HSE06 ΔSCF on r²SCAN+rVV10 geometries gives an N atom (in a molecule with no bond to the surface; bonded to 2 C and Si; accepting an H bond from N) of intact adsorbed SiMe3(NMe2) on non-crystalline Si3N4 functionalized with NH2 at 4.3 groups/nm² and NH at 4.3 groups/nm² (0.86 nm⁻² coverage) (remark: its lab check passed, but had no case like this; one small patch, and a learned potential made the glass; the surface is metastable, as it has a lower form) an EB(N 1s) (adsorbate-free surface E_vac = 0, calibrated to one experimental line) of 403.23 eV and a N 1s binding energy shift relative to the substrate peak of 2.15 eV.